DFT results

r²SCAN+rVV10 run on C in place of N at the 180° domain wall on (21-30) in wurtzite AlN, an IDB* with a kink every 2½ cells, whose step moves those kinks, at +4% biaxial strain across the polar axis, charge -1, one defect per 83 Å² of wall finished: min. C bond length (most stable DW site) = 1.92 angstrom, QB(C), lowest-energy site at the wall = -3.11 e, d_min(C) in the preferred domain = 1.93 angstrom, Bader charge on C in the energetically favoured domain = -3.09 e